Simulation summary

A freestanding sheet of SnS2 (+3% in-plane biaxial strain) was studied in SCAN, where its ionization energy equals 7.32 eV.
Within WC, a freestanding sheet of Sb2Te3 is found to have an ionization energy of 4.89 eV.
A freestanding sheet of SnHgSe2 was studied in HSE06@PBE (remark: doubtful), where its ionization energy equals 5.31 eV.
A sheet of WMoO6 (-0.8% biaxial strain in its plane) was studied in LDA+SOC (remark: doubtful), where its ionization energy equals 8.44 eV.
A freestanding sheet of CuCl2 (in-plane uniaxial ε = +2.4%, ⊥ shortest lattice translation) was studied in HSE03 (remark: doubtful: this k-mesh is coarse for a metal), where its ionization energy equals 7.77 eV.
A sheet of Sn2SeTe was studied in vdW-DF3-opt2, where its ionization energy equals 4.48 eV.
Within LDA, a freestanding sheet of ordered As2S1.5Te1.5 (+3% in-plane biaxial strain) (remark: doubtful) is found to have an ionization energy of 5.96 eV.
A freestanding sheet of MoSeTe was studied in PBEsol (remark: doubtful), where its ionization energy equals 4.84 eV.
A freestanding sheet of AgF (+1% in-plane biaxial strain) was studied in r2SCAN, where its ionization energy equals 5.62 eV.
A freestanding sheet of InSiTe3 (-3% in-plane biaxial strain) was studied in PBEsol, where its ionization energy equals 4.91 eV.
A freestanding sheet of WCrO6 (at the lattice parameters of WMoO6) was studied in LDA+U (remark: doubtful), where its ionization energy equals 9.11 eV.
A freestanding sheet of In2Si2P3Br3 (at the lattice parameters of Al2Si2P3Br3) was studied in LDA (remark: doubtful), where its ionization energy equals 5.54 eV.
Within HSE12s, a freestanding sheet of SnMoS4 (+1.6% in-plane biaxial strain) is found to have an ionization energy of 6.26 eV.
A sheet of C3NH5Br was studied in r2SCAN, where its ionization energy equals 6.93 eV.
Within LDA, a freestanding sheet of B2NSb (+0.75% in-plane biaxial strain) is found to have an ionization energy of 4.75 eV.
Within HSE06, a freestanding sheet of Ge2Bi2S5 (at the lattice parameters of Ge2Bi2Se5) is found to have an ionization energy of 6.32 eV.